Computed values

According to r2SCAN, AgLi₄S₈U₃ (No. 166) has a net moment of 0.4 μB per atom.
At the r2SCAN+U+rVV10 shifted to the HSE06 gap level, Cl₈CsFe₂Mg (No. 2) shows a refractive index at 589 nm (at 30° from a) of 1.81, a refractive index at 589 nm (at 28° from b) of 1.84 and a refractive index at 589 nm (at 40° from c) of 1.86.